DFT results

r²SCAN+U predicts that CoF3 in Pnma, no. 62 has a min(E_non-FM) − E_FM of -138.5 meV per magnetic atom. r²SCAN+rVV10 predicts that RbCoO2 in Cmcm, no. 63 has a min(E_non-FM) − E_FM of -115 meV per magnetic atom.